DFT results

- substrate-free HfO2 film 2 cation layers thick, cut parallel to the (001) plane of the tetragonal P42/nmc crystal, indexing cell: 3.6 × 3.6 × 5.2 Å, surface substitution: O → 2 F, count on each face: 2 per 25 Å² cell: r²SCAN+rVV10 (remark: not checked against measurements) energy of the crystal that it was cut from relative to the bulk monoclinic (P21/c) phase 127.8 meV per cation
- Pca2_1 ZrO2 (101) slab in vacuum (8 cation layers), 37 Å² surface cell, each face with 1 O replaced at 2 F per O, polar along [001], faces identified by polarization as cut: r²SCAN+rVV10 (remark: not checked against measurements) energy of the crystal that it was cut from relative to the bulk monoclinic (P21/c) phase 34.8 meV per cation
- Pca2_1 Hf0.5Zr0.5O2 (001) slab in vacuum (6 cation layers), polar axis c, Hf and Zr in alternate planes, with 1 × (O added as a peroxide) on each face per 26 Å² cell, faces named by its polarization as cut: PBEsol on r²SCAN+rVV10 geometries (remark: not checked against measurements) energy of the crystal that it was cut from relative to the bulk monoclinic (P21/c) phase 55.8 meV per cation